Computed values

Mo2SeS3 (P-6m2), neutral Mo vacancy, Mo-rich
functional: r²SCAN+rVV10
E_f: 6.00 eV

C6N4S2Cl2 (P21/c, monoclinic), P-on-S substitution
functional: r²SCAN+rVV10, against HSE06's band edges
ionization energy of the deepest defect level, measured from the nearer band edge: 0.20 eV
depth of the impurity acceptor level above the top of the valence band: 1.45 eV

Ag16Mg7CdO32 (I-4, tetragonal), no spin
functional: r2SCAN
volume: 11.5 Å3/atom

CdSnSb2 (I-42d, tetragonal)
functional: r2SCAN
density ρ: 5.63 g/cm^3
energy relative to the most stable decomposition products: -27 meV per atom
cohesive energy: 2.45 eV/atom
DOS(EF): 0.00 per eV per atom

TaMoC (C2/m, monoclinic), S in an interstitial position
functional: r2SCAN
remark: with the framework broken
E_bind (single S interstitial): -2.60 eV

CrB-type HfNi(010), no spin
functional: r2SCAN
work function Φ: 3.97 eV

Na2TiF5 (P21/c, monoclinic)
functional: r2SCAN
modulus of rigidity (G): 20 GPa
Young's modulus E: 52 GPa

NaSn(HPO4)F (P21/c, monoclinic)
functional: r²SCAN+rVV10
density ρ: 3.72 g/cm^3
energy relative to the most stable decomposition products: -15 meV per atom
cohesive energy: 4.69 eV/atom